DFT results

| Crystal | Symmetry | Theory | Mixing energy relative to NaBr and NaCl in the Fm3̄m structure [meV atom⁻¹] |
|---|---|---|---|
| Na₂BrCl | P4/mmm | PET-MAD-S 1.6 (machine-learned potential) | 13.36 |
| Na4BrCl3 | Pm-3m | RPA@r2SCAN | 9.621 |